Calculated properties

At the HSE06 level, CaCo2SiGe (I4mm) shows a density of states within about 0.2 eV of the Fermi energy of 0.216 states/eV per atom, a Hill-averaged shear modulus G_H of 84.92 GPa, a Hill Young's modulus E_H of 203.1 GPa, a c11 of 254.4 GPa, a c12 of 53.22 GPa and a c13 of 62.17 GPa.

At the r²SCAN level, Zn3Al (Cmmm) (remark: doubtful) shows a density of states within about 0.2 eV of the Fermi energy of 0.254 states/eV per atom.

According to vdW-DF3-opt2, Mg3PdZn2 (P4/mmm) has a density of states within about 0.2 eV of the Fermi energy of 0.284 states/eV per atom.

According to r²SCAN, ordered Zr4Al0.5Ga0.5 (P4/m) has a density of states within about 0.2 eV of the Fermi energy of 1.175 states/eV per atom.

According to r2SCAN-L, AgAuS2 (C2/m) (+1% uniaxial deformation along [100]) has a density of states within about 0.2 eV of the Fermi energy of 0.100 states/eV per atom.

At the vdW-DF-C09 level, RhPd3Zn4 (P4/mmm) shows a density of states within about 0.2 eV of the Fermi energy of 0.230 states/eV per atom.

According to HSE06, TaInS2 (P-6m2) (+2.4% uniaxial deformation along [0001]) has a density of states within about 0.2 eV of the Fermi energy of 0.346 states/eV per atom and a mean Fermi speed of 5.580 10⁵ m/s.

At the PBEsol level, ReB2-type ruthenium diboride (P63/mmc) (-1% uniaxial deformation along [0001]) shows a density of states within about 0.2 eV of the Fermi energy of 0.343 states/eV per atom, a total energy per atom referenced to zero strain of 2.172 meV atom⁻¹ and a longitudinal stress in uniaxial tension (+) or compression (−) of -7.853 GPa.

At the HSE06 level, Y2BiO2 (I4/mmm) (-2.4% biaxial strain in the (100) plane) shows a density of states within about 0.2 eV of the Fermi energy of 0.107 states/eV per atom and an average in-plane stress (tensile positive) of -3.083 GPa.

According to HSE06, MgHfPtZn (F-43m) (-1.5% biaxial strain parallel to (001)) has a density of states within about 0.2 eV of the Fermi energy of 0.348 states/eV per atom, a mean Fermi speed of 5.006 10⁵ m/s, a total energy per atom referenced to zero strain of 2.953 meV atom⁻¹ and an average in-plane stress (tensile positive) of -1.841 GPa.

At the HSE06 level, Ta2WCN2 (Cm) shows a density of states within about 0.2 eV of the Fermi energy of 0.037 states/eV per atom.

At the r2SCAN+rVV10+SOC level, Ru2Al3 (I4/mmm) (+2% strain along the [100] axis, no transverse cell relaxation) shows a density of states within about 0.2 eV of the Fermi energy of 0.248 states/eV per atom, a total energy per atom referenced to zero strain of 5.634 meV atom⁻¹ and a longitudinal stress in uniaxial tension (+) or compression (−) of 6.627 GPa.

According to HSE06, ErFe2Si2 (I4/mmm) (+2% biaxial strain in (001), no Poisson relaxation) (remark: doubtful) has a density of states within about 0.2 eV of the Fermi energy of 0.248 states/eV per atom.

At the r²SCAN level, CuGe2Te3 (Imm2) shows a density of states within about 0.2 eV of the Fermi energy of 0.328 states/eV per atom.

According to PBEsol, WSi2C3 (Imm2) (+1.5% uniaxial deformation along [001]) has a density of states within about 0.2 eV of the Fermi energy of 0.474 states/eV per atom, a total energy per atom referenced to zero strain of 1.753 meV atom⁻¹ and a longitudinal stress in uniaxial tension (+) or compression (−) of 3.467 GPa.

According to BEEF-vdW, BaLaNi2Ru2Ge4 (C222) has a density of states within about 0.2 eV of the Fermi energy of 0.660 states/eV per atom.